First-principles data

Sr₂CrRuO₆ (#148) by r2SCAN+U → formation energy from the elements -2.47 eV/atom
Li<sub>2</sub>PdCl<sub>4</sub> (C2/m, #12) by r2SCAN+rVV10 → formation energy from the elements -1.49 eV/atom
α-NaFeO2-type SrHfN<sub>2</sub> by GGA-PBE → formation energy from the elements -1.34 eV/atom
LuPt<sub>2</sub>Ge<sub>2</sub> (P4/nmm, #129) by r²SCAN → formation energy from the elements -0.83 eV/atom
Er<sub>4</sub>Y<sub>3</sub>Ir<sub>2</sub>Po<sub>2</sub> (Imm2, #44) by r²SCAN → formation energy from the elements -0.93 eV/atom
LaScIr<sub>4</sub> (F-43m, #216) by r²SCAN → formation energy from the elements -0.72 eV/atom
SrHgCd (P-6m2, #187) by r²SCAN → formation energy from the elements -0.47 eV/atom
Sc<sub>5</sub>ZnSb<sub>3</sub> (P6<sub>3</sub>/mcm, #193) by GGA-PBEsol → formation energy from the elements -0.84 eV/atom
RbLuMg<sub>2</sub>Se<sub>4</sub> (R-3m, #166) by r2SCAN+rVV10 → formation energy from the elements -1.68 eV/atom
Cu<sub>3</sub>SeS<sub>5</sub> (P2<sub>1</sub>/c, #14) by r2SCAN+rVV10 → formation energy from the elements -0.19 eV/atom
MnIr (I4<sub>1</sub>/amd, #141) by r²SCAN → formation energy from the elements -0.37 eV/atom
Ni<sub>5</sub>V<sub>2</sub>O<sub>12</sub> (P-1, #2) by r2SCAN+rVV10 → formation energy from the elements -1.58 eV/atom
TaVP (Pnma, #62) by r²SCAN → formation energy from the elements -0.91 eV/atom
CsBeSbSe<sub>3</sub> (Cmc2<sub>1</sub>, #36) by r2SCAN+rVV10 → formation energy from the elements -0.82 eV/atom
CuC<sub>3</sub>NH<sub>4</sub>I (P-1, #2) by r2SCAN+rVV10 → formation energy from the elements -0.11 eV/atom
Cs<sub>2</sub>VAs<sub>2</sub> (Ibam, #72) by r²SCAN → formation energy from the elements -0.67 eV/atom